DFT results

formula & system & method & remark & Gibbs energy of the product complex relative to the separated reactants (25 °C) [kJ/mol] \\
\hline
the aqueous cleavage of the In-O bond of In(OH)2(H2O)-OIn(OH)2(H2O) (a cluster model of In2O3) by HF2⁻ with NH4⁺ & 3 further explicit waters, etchant at 1 mol/L, its parts already together, a path on which the metal first binds the new group & PBE0-D3(BJ)/SMD//B3LYP-D4 & this method missed its lab check; includes the metal's uptake of water; the metal may hold too few waters; forms with a further bridge, which can be much lower, were left out & -46.4 \\
breaking of the Si–C bond in Si(CH$_{2}$SiH$_{3}$)F$_{2}$-CH$_{2}$SiH$_{3}$ (model cluster for SiC or SiCO) by aqueous HF & plus 3 explicit H2O, etchant conc. 1 M, proceeding associatively & r2SCAN-D4/SMD//B3LYP-D4 & this method missed its lab check & -58.2 \\